We ran DFT (r2SCAN) on CV2 in P-3m1 (remark: doubtful: the average over energy may be far from the value at the Fermi level itself, and can even change the other way) and found that its density of electronic states g(E) within roughly 0.2 eV on either side of the Fermi level is 0.418 states/eV per atom.
We ran r2SCAN+rVV10 on cubic LaCuO3 and found that its theoretical bandgap is 0.00 eV.
When EuAgAl3 in I4mm is calculated with hybrid DFT (HSE06), the density of electronic states g(E) within roughly 0.2 eV on either side of the Fermi level is 0.354 states/eV per atom, the spin polarization near the Fermi level is 6.17 %, the Voigt–Reuss–Hill shear modulus is 37.70 GPa, the VRH Young's modulus is 94.35 GPa, the C11 is 118.2 GPa and the C12 is 18.55 GPa.
When omega-phase titanium is calculated with PET-OMat-S (machine-learned potential), the bulk modulus B0 is 106 GPa. When it is measured, the bulk modulus is 138 GPa (ω).